Task: estimate the r²SCAN+rVV10 result for SiMe3(NEt2) adsorbed on amorphous HfO2 with 6.7 OH per nm² (molecular adsorption, coverage 0.84 nm⁻²) (remark: one small patch, and a learned potential made the glass).
Answer: shortest bond from adsorbate H to surface Hf 2.71 angstrom, length of the shortest O-H···N H-bond, measured from the surface H atom to the acceptor 1.88 angstrom, largest change in silicon-nitrogen bond length on adsorption 0.040 angstrom and largest change in carbon-nitrogen bond length on adsorption 0.020 angstrom